DFT results

Formula	Space group	Method	Calculated smallest direct gap [eV]
BiI₂	C2/m	HSE06+D3(BJ)	1.256